Calculated properties

When a Ga atom (neighbours O at 1.84, 1.84 and 1.88 Å; H at 1.55 Å; nearest metal Zn at 3.01 Å; 1.55 Å from the defect) at an O vacancy with one H 3.9 Å away (charge -1; as H on metal; the missing O was bonded to 2 Ga and 2 Zn; the metals nearest to the vacant site are Ga at 1.4 Å, Ga at 1.7 Å, Ga at 2.1 Å, Ga at 3.0 Å and Ga at 3.6 Å) in a-GaZnO (Ga:Zn = 5:1) is calculated with LAK ΔSCF on r2SCAN geometries (remark: not checked against measurements; a learned potential made the glass; metals trap two of the electrons; without the cell's charged background, about 0.2 eV higher per unit of positive charge), the Ga 2p XPS binding energy shift vs. the mean over Ga atoms in the defect-free film is -0.36 eV.

We ran DD-r2SCAN on an osmium-for-magnesium substitution in magnesium monoxide (total magnetization (μB): 3 for q = +3, 2 for q = +2) (remark: such values missed their lab check) and found that its PL band width W(0 K) for hole capture by the +2 state is 0.72 eV.